With HSE06-D3(BJ)//r²SCAN+rVV10 with a ωB97M-V cluster correction, we obtain for the etch step (*O)3Si(CH3) + Cl(g) → (*O)3Si(CH2•) + HCl(g) (Cl• taking H) on α-cristobalite SiO2 cut along the (101) plane and hydroxylated to 4.9 Q³ Si–OH groups per nm² (1.63 nm² cell) (remark: r2SCAN+rVV10 missed its lab check on barriers; semilocal DFT tends to lower or remove radicals' barriers; the product is barely a minimum) a reverse barrier (from the adsorbed products) of 0.14 eV.

With r²SCAN+rVV10, we obtain for a shorted capacitor of polar (Pca21) ZrO2 (001) between Ti-ended TiN(111) electrodes (8 cation planes thick, rock-salt TiN strained to fit the film, abrupt single-domain model, polarization counted from cubic fluorite, with 1/2 O removed for each outermost cation at its top interface, at the top electrode) (remark: this method missed its lab check; a band edge is near the Fermi level in r2SCAN+rVV10, so carriers may spill into the film; includes any change in the interface's bonding) an effective screening length of 0.057 Å.

Calculations on Mo on the Cu sublattice at the Σ5 (310)[001] symmetric tilt GB of θ-phase CuAl2 (substituting for Cu 1.3 Å from the boundary plane, one solute atom per 0.91 nm²) with DFT (r2SCAN) (remark: not checked against measurements; may depend strongly on the coverage; the solute has traded sites with a host atom; the solute relaxes over 1 Å off that site) yield a segregation energy from a substitutional site in bulk CuAl2 (negative if bound) of -0.46 eV.

With ωB97M-V//ωB97X-D3(BJ), we obtain for the reactant complex of the gas-phase reaction Ti(N(CH3)2)4 + SiH3NHSiH3 → Ti(N(SiH3)2)(N(CH3)2)3 + HN(CH3)2 (singlet; second reactant: a molecular model of an imide bridge; surface modeled: silicon nitride) (remark: not checked against measurements) an enthalpy at 298 K relative to the separated reactants of -29.8 kJ/mol.

Calculations on C on Si's site near the interface of nitrided SiO2 on the polar faces of 4H-SiC (3.9 Å into the 4H-SiC from interface 2, the C face, (000-1), of 4H-SiC against nitrided SiO2, at a site bonded to 4 C) with DFT (r2SCAN) (remark: one site in one model; the same calculation in HSE06 missed its lab check) yield an effective correlation energy U (charge 0) of 3.54 eV and an effective correlation energy U (charge -1) of -0.45 eV.

Calculations on Rh_i in a-SiCN:H ([H] = 21 at.%) (charge -1, mean over cells' lowest sites) with DFT (r2SCAN) (remark: the glass is a bond-switching model; the guest binds to a flaw of the glass in some cells) yield a Bader charge of Rh of -0.69 e and a net spin moment of 0.0 μB.

Calculations on the reaction O-H* + ZrCp(NMe2)3 → O-Zr(C5H5)(NMe2)2* + HNMe2 (first ligand exchange) on α-Al2O3(0001) surface, hydroxylated to 5.1 terminal OH nm⁻² and 5.1 bridging OH nm⁻² (1.37 nm² cell) with rev-vdW-DF2//r²SCAN+rVV10 (remark: not checked against measurements; other bonds change too) yield a reaction energy (from the separated reactants to the separated products) of -1.22 eV, a reaction energy (from the separated reactants to the adsorbed products, before desorption) of -1.92 eV and a desorption energy of the gaseous product of 0.70 eV.

With HISS, we obtain for C_i near the a-Al2O3/a-InGaZn4O7 interface (1.8 Å into the amorphous InGaZn4O7 from interface 1, bonded to 3 O at charge +4, bonded to 1 O + 2 Zn at charge 0) (remark: one site in one model; the glass itself may hold the carrier; not converged with the cell's size; its depth differs with its charge; the same calculation in HSE06 missed its lab check) a transition level above valence band of amorphous InGaZn4O7 (+4/+2) of 3.10 eV.

With RPBE on r²SCAN geometries, we obtain for amorphous W50Si20N30 with one added In atom (relaxed from the largest voids, mean over sites) (remark: not checked against measurements; a learned potential made the glass; an estimate, as the glass settled further at some sites; the glass settled further at some sites) a solution energy (against bulk In) of 1.40 eV.

With r²SCAN+rVV10, we obtain for an anatase cell of 16 TiO2 units with 1 Mg and 1 W occupying Ti positions (lowest arrangement found, stress-free) (remark: this method missed its lab check; these methods wrongly put other TiO2 phases below rutile) an energy relative to the rutile phase of 29.2 meV per formula unit.

Calculations on the H3PO4-aided aqueous reaction of water with the SiGe model cluster Si(GeH3)2(OH)-GeH3 that breaks the Si–Ge bond (3 further explicit waters, etchant at 1 mol/L, direct path with no adduct) with ωB97M-V/C-PCM//B3LYP-D4 (remark: this method missed its lab check) yield a Gibbs energy of the reactant complex relative to the separated reactants (25 °C) of 17.4 kJ/mol, a Gibbs energy of the first transition state relative to the separated reactants (Si-O forms, Si-Ge breaks and H transfer, 25 °C) of 104.2 kJ/mol, a Gibbs energy of the intermediate relative to the separated reactants (with the bond broken and a new group on the center, 25 °C) of 89.5 kJ/mol, a Gibbs energy of the second transition state relative to the separated reactants (2 H transfers, 25 °C) of 90.1 kJ/mol and a Gibbs energy of the product complex relative to the separated reactants (25 °C) of -49.0 kJ/mol.

Calculations on the reaction Sc(CH3)Cp2* + H* → ScCp2* + CH4* on Al/Sc-terminated Al3Sc(111) with harmonic transition-state theory on rev-vdW-DF2 (remark: this method missed its lab check on barriers; an adsorbate's ring lies on the surface, and has nearly left its metal; the barrier may be far too high, as the path may not begin at the reactant's lowest pose) yield a log10 of the forward rate constant in s⁻¹ (200 °C, per site at unit coverages) of -1.0, a log10 of the forward rate constant in s⁻¹ (300 °C, per site at unit coverages) of 1.7 and a log10 of the forward rate constant in s⁻¹ (400 °C, per site at unit coverages) of 3.6.

Calculations on an O atom (bonded to 3 Ga; 3.84 Å from the defect) at an O vacancy (charge 0; the missing O was bonded to 3 Ga; nearest metals Ga at 1.5 Å, Ga at 1.6 Å, Ga at 2.1 Å, Ga at 3.2 Å and Ga at 3.4 Å) in amorphous Ga2O3 (a-Ga2O3) with DFT (r2SCAN) (remark: not checked against measurements; a learned potential made the glass; with the core hole its sign may differ) yield an initial-state O 1s binding-energy shift (relative to its element's mean in the defect-free film) of 0.51 eV and an initial-state O 1s binding-energy shift (relative to the same atom without the defect) of 0.09 eV.

Calculations on the metal with the most spin at an O vacancy holding one H (charge 0; with one electron trapped on metals) in amorphous In-Ga-Zn oxide (In:Ga:Zn = 1:3:6) with LAK on r²SCAN geometries (remark: not checked against measurements; a learned potential made the glass; the isotropic part lacks core polarization; such forms are almost never the stable ones; most sites may ionize in a larger cell) yield an isotropic ⁶⁷Zn hyperfine coupling (highest of 8 sites where that is Zn) of 456 MHz and a scatter (1σ) of the isotropic ⁶⁷Zn hyperfine coupling (over 8 sites where that is Zn) of 72 MHz.

Calculations on Pt on Si's site near the interface of pseudomorphic Si0.75Ge0.25 on Si(001) (1.9 Å into the Si from interface 1, at a site bonded to 4 Si) with hybrid DFT (HSE06) (remark: one site in one model) yield a net spin moment (charge state +1) of 1 μB, a length of the Pt atom's shortest bond, to Si (charge state +1) of 2.348 Å, an intrinsic atomic orbital (IAO) charge of the Pt atom (charge state +1) of 0.27 e and a largest Hirshfeld spin of one atom, on Pt (charge state +1) of 0.21 μB.

With B3LYP-D4/C-PCM, we obtain for the first transition state in the aqueous cleavage of the Sn-O bond of Sn(OH)2F-OSn(OH)3 (a cluster model of SnO2) by HF with H3O⁺ (3 further explicit waters, etchant at 1 mol/L, its parts already together, a path on which the metal first binds the new group; at this point: Sn-F forms and 2 H transfers) a magnitude of the imaginary frequency of 55 cm-1.

With DFT (r2SCAN), we obtain for an O atom (bonded to 4 Zn; 3.23 Å from the defect) at an O vacancy (charge 0; the missing O was bonded to 2 In and 2 Zn; nearest metals In at 1.7 Å, Zn at 1.7 Å, In at 2.4 Å, Zn at 2.7 Å and Zn at 3.1 Å) in amorphous In-Ga-Zn oxide (In:Ga:Zn = 5:1:6) (remark: not checked against measurements; a learned potential made the glass; with the core hole its sign may differ) an initial-state O 1s binding-energy shift (relative to its element's mean in the defect-free film) of 0.15 eV and an initial-state O 1s binding-energy shift (relative to the same atom without the defect) of 0.20 eV.

With r²SCAN-D4/SMD//B3LYP-D4, we obtain for the reaction Si(OH)3-SiH2F + H2O (Si-Si cleavage, aqueous, Si cluster model) (3 further explicit waters, in pure water, associative path) (remark: this method missed its lab check) a Gibbs energy barrier at 25 °C (largest rise from the reactants or any minimum reached first) of 91.7 kJ/mol and a log10 of the Eyring rate per bond in s⁻¹ (25 °C, in pure water) of -3.3.

With B3LYP-D4/C-PCM, we obtain for the attack of aqueous F⁻, accompanied by NH4⁺, on SiCN (modeled by the Si(CH3)2(NH2)-NHSiH3 cluster) with rupture of the Si–N bond (3 further explicit waters, etchant at 1 mol/L, its parts already together, associative path) (remark: this method missed its lab check; ωB97M-V's Si-N barriers are far below those from measured etch rates) a Gibbs energy rise at 25 °C (between the two points that set ωB97M-V's barrier) of 82.2 kJ/mol.

With rev-vdW-DF2, we obtain for AlCp(CH3CH(CH2)CH3)2(ad) → Al(CH3CH(CH2)CH3)2(ad) + Cp(ad) on RuAl(110) (Al/Ru-terminated) (remark: this method missed its lab check) an energy of the transition state relative to the gas-phase reactant of -3.12 eV.

Calculations on polar orthorhombic (Pca21) HfO2 with Si on 3.12% of the cation sites and Ti on 3.12% of the cation sites (stress-free, one quasi-random Hf30SiTiO64 cell, uniform polarization reversal with the polar and spacer layers swapping roles) with DFT-PBEsol (remark: not checked against measurements) yield a switching barrier of 51.3 meV per formula unit, an energy of the reversed state relative to the start, with the dopants left in place of -0.4 meV per formula unit and a spontaneous polarization (half the charge switched along c) of 48.6 μC/cm².

Calculations on an O atom (neighbours Ga at 1.88 Å (which has 5 O), In at 2.16 Å (5 O), In at 2.20 Å (5 O), Ga at 2.20 Å (5 O); 1.39 Å from the defect) at an O vacancy (charge 0; the missing O was bonded to 2 In and 2 Ga; nearest metals In at 1.8 Å, Ga at 2.1 Å, Ga at 2.1 Å, In at 2.6 Å and Ga at 3.3 Å) in amorphous In-Ga-O with In:Ga = 1:2 (1 eV broadening, energy scale calibrated to ZnO's measured peak) with r²SCAN with half a core hole (remark: not checked against measurements; a learned potential made the glass) yield a peak cross-section of the O K-edge absorption (1st of 2 peaks) of 1.25 Mb and a peak cross-section of the O K-edge absorption (2nd of 2 peaks) of 0.74 Mb.

With LDA + Landauer transport, we obtain for the CoSi(001)/TaN(111)/CoSi(001) junction with B20 CoSi leads and 7 atomic planes of N-terminated rock-salt TaN (listed from the bottom up, matched at 5:12:5 surface cells, strained by up to 2.7%, each crystal's close-packed rows turned from the last one's by 7° then 7°) (remark: the same calculation in r2SCAN missed its lab check on sharp joins of pure metals; an idealized interface; a layer is distorted or partly rebuilt; sensitive to the cell, as the crystal has few channels; its magnetic state is unsure) a specific resistance of one spin channel alone (spin up) of 163 fΩ m² and a specific resistance of one spin channel alone (spin down) of 163 fΩ m².

With DFT (r2SCAN), we obtain for a pair made of a Hf-for-Al substitution and a Mg-for-Al substitution (Hf_Al–Mg_Al) in rhombohedral perovskite LaAlO3 (charge 0) (remark: such values missed their lab check, which had only other elements) an initial-state La 3d binding-energy shift from the perfect crystal (mean over 3 atoms 4.6 Å from the defect's centre) of -0.06 eV.